Computed values

## hexagonal La2O3 in P-3m1, (11-20) surface, 9.8 Å film
HSE06@PBE results
ionization energy: 4.97 eV

## GeSb2Se2Te2 in R3m, sheet, 1 layer
DFT-PBE results
remark: doubtful
ionization energy: 5.70 eV

## HfThSi2O8 in I-4m2, (100) surface, 3.4 Å film
r2SCAN+rVV10 results
ionization energy: 7.25 eV

## rock-salt NaBr in Fm-3m, (110) surface, 12.5 Å film
DFT-PBE results
ionization energy: 5.97 eV